- trigonal MnAs$_{2}$O$_{6}$ in P$\bar{3}$1m: PET-OMat-S (machine-learned potential) volume per atom 11 A^3/atom
- orthorhombic potassium copper titanium selenide (K$_{2}$Cu$_{2}$TiSe$_{4}$) in C222: DFT (PBEsol) formation enthalpy -0.9 eV/atom
- tetragonal tin zirconium oxide (Sn$_{2}$ZrO$_{4}$) in P4$_{2}$/mbc: MACE-MPA-0 (machine-learned potential) (remark: without LO-TO splitting) highest optical phonon frequency at Γ 573 cm^-1
- TiZr3SSe7 in P3m1, +1.2% biaxial strain in the (0001) plane: HSE06+D3 computed E$_{gap}$ 0.8 eV
- orthorhombic CBr$_{2}$Se$_{4}$ in Pna2$_{1}$: HSE06+D3(BJ) computed E$_{gap}$ 2.2 eV
- hexagonal vanadium selenide (VSe) in P6$_{3}$/mmc, +2.4% biaxial strain in the (10-10) plane, other dimensions held: HSE06 hybrid DFT (remark: not the ground state) computed E$_{gap}$ 1.5 eV
- orthorhombic intermetallic ScPt$_{2}$Pb in Cmcm: DFT (PBEsol) (remark: without LO-TO splitting) highest optical phonon frequency at Γ 247 cm^-1
- UPd₂Si₂ in I4/mmm: DFT-LDA electronic DOS in a window of about ±0.4 eV centered on the Fermi energy 1.527 states/eV per atom, highest spin moment of any atom 1.755 μ_B [measured: ordered moment = 2 μB (ThCr2Si2 type, for U)]